GaN(10-10), bare before modification, with each of 3.0 N per nm² replaced by 3 Br, 0.99 nm² surface cell by r2SCAN+rVV10 (remark: a rebuilt layer, which a real surface needn't reach) -> shift of the vacuum level from the unmodified surface, relative to the potential deep in the slab 1.07 eV
initially bare (110)-oriented rutile SnO2 after a surface uptake of 4.7 × 10¹⁴ HF/cm², 1.29 nm² surface cell by rev-vdW-DF2//r2SCAN+rVV10 (remark: sensitive to the slab's thickness) -> shift of the vacuum level from the unmodified surface, relative to the potential deep in the slab 0.28 eV
restructured clean β-Si3N4(0001) after a surface hydrogen uptake of 9.3 atoms nm⁻², 1.50 nm² surface cell by HSE06//r2SCAN+rVV10 (remark: a rebuilt layer, which a real surface needn't reach) -> shift of the vacuum level from the unmodified surface, relative to the potential deep in the slab -1.18 eV
4H-SiC(11-20), clean before adsorbing 29.8 O nm⁻², 1.07 nm² surface cell by HSE06//r2SCAN+rVV10 (remark: a rebuilt layer, which a real surface needn't reach; r2SCAN+rVV10 missed its lab check on level shifts) -> shift of the vacuum level from the unmodified surface, relative to the potential deep in the slab 2.12 eV
tetragonal SrTiO3(001) with SrO termination, initially bare, after exchange of 7.4 O/nm², each for 2 Cl, 1.21 nm² surface cell by r2SCAN+rVV10 (remark: a rebuilt layer, which a real surface needn't reach) -> shift of the vacuum level from the unmodified surface, relative to the potential deep in the slab 4.30 eV